DFT results

Calculations on gallium sesquiselenide (space group #164) (orbitals: Ga Se) with r2SCAN+rVV10 yield a computed E$_g$ (freestanding monolayer) of 0.15 eV.
With HSE06 hybrid DFT, we obtain for NaAlTe2 (space group I-42d) a computed min. direct gap of 3.09 eV and a computed band gap with SOC of 2.91 eV.
Calculations on a (102) slab of Th-Zn-Ga compound Th$_2$ZnGa$_3$ (space group #69) with r2SCAN+rVV10 yield a WF of 3.92 eV.
With r2SCAN+rVV10, we obtain for Ag16Hg7TiSn8Se8S24 (space group Cm) a computed bandgap of 0.00 eV.
With r2SCAN+D4, we obtain for Bi$_4$GeTe$_7$ (space group #164) a formation energy from the elements of -0.23 eV/atom. In experiments on it, the formation enthalpy is -231.7 kJ/mol, or -0.2001 eV/atom (298 K, EMF).
With r2SCAN meta-GGA, we obtain for the (001) surface of Zr6CN2 (space group P42/mnm) a surface energy σ of 2.31 J/m².
With r2SCAN+rVV10, we obtain for a (100) slab of orthorhombic BiSbSe$_3$ an ionization potential of 5.47 eV.
With r2SCAN meta-GGA, we obtain for BaGaAlS$_4$ (barium gallium aluminum sulfide) (space group #125) an elastic shear modulus of 20 GPa and a Young's modulus (Y) of 50 GPa.
Calculations on KHo(CO3)2 (space group C2/c) with r2SCAN meta-GGA yield a formation energy from the elements of -2.34 eV/atom.
With r2SCAN+U, we obtain for a (001) slab of NaV$_2$O$_4$ (sodium vanadium oxide) (space group #15) (on: anion) an energy of adsorption E$_{ad}$ of H bound to an anion of -0.54 eV.
Calculations on zircon-type lutetium vanadate with a search for surface states (r2SCAN) yield a computed in-gap extent of unoccupied surface states below the bulk CBM of 0.00 eV, a computed intrusion of filled surface bands into the bulk gap of 0.39 eV and a computed total in-gap energy width of surface states of 0.39 eV.
With r2SCAN+rVV10, we obtain for 2H-molybdenum(IV) selenide a magnetization M of 0.00 μB per atom.
With r2SCAN meta-GGA, we obtain for a (010) slab of Sr-Ca-Ag compound SrCa$_2$Ag (space group #63) an adsorption energy of the undissociated NH$_3$ molecule with the r²SCAN meta-GGA of -0.74 eV.
Calculations on Sc$_4$AsSe$_3$ (space group #47) with r2SCAN+rVV10 yield a magnetization M of 0.00 μB per atom.
Calculations on the (0001) surface of Ni2Bi3 (space group R-3c) with r2SCAN meta-GGA yield a ΔE_H* (r2SCAN) of 0.252 eV, a r2SCAN E$_{ad}$(CO) of -0.27 eV and an atomic hydrogen adsorption energy minus CO adsorption energy from the r²SCAN meta-GGA of 0.53 eV.
Calculations on the (20-25) surface of Er2GaAl3 (space group R-3m) with r2SCAN meta-GGA yield a WF of 3.51 eV.
With r2SCAN+rVV10, we obtain for a (110) slab of MgAs$_4$ (magnesium arsenide) (space group #92) (remark: may be polar) a surface energy σ of 0.84 J/m².
With r2SCAN meta-GGA, we obtain for the Mn-Fe-Co compound Mn$_5$FeCo$_6$ (space group #65) a formation energy from the elements of -0.14 eV/atom.
With GGA-PBEsol, we obtain for HfNb$_4$Sb$_4$ (hafnium niobium antimonide) (space group #87) a ρ of 9.07 g/cc, a decomposition energy (negative if stable) of 49 meV per atom and an electronic density of states at the Fermi level N(E$_F$) of 0.43 per eV per atom.
Calculations on the V-Sn compound V$_5$Sn (space group #65) with GGA-PBEsol yield a magnetization M of 0.00 μB per atom.
Calculations on ScMn$_6$Ge$_6$ (scandium manganese germanide) (space group #191) with r2SCAN meta-GGA yield an elongation of the equilibrium crystal shape of 1.14, a degree of flatness of the equilibrium particle shape of 1, an average surface energy of the equilibrium crystal shape of 1.495 J/m² and an energy of formation for a particle 5 nanometres in size of -0.121 eV/atom.
Calculations on BaLaCuTe$_3$ (barium lanthanum copper telluride) (space group #63) with r2SCAN+rVV10 yield a magnetization M of 0.00 μB per atom.
With r2SCAN meta-GGA, we obtain for a (100) slab of Mg$_3$ZnN (magnesium zinc nitride) (space group #221) an adsorption energy of the undissociated NH$_3$ molecule with the r²SCAN meta-GGA of -0.55 eV.
With HSE06 hybrid DFT, we obtain for KSmF$_4$ (potassium samarium fluoride) (space group #62) (remark: 4f levels left out) a computed bandgap of 9.54 eV.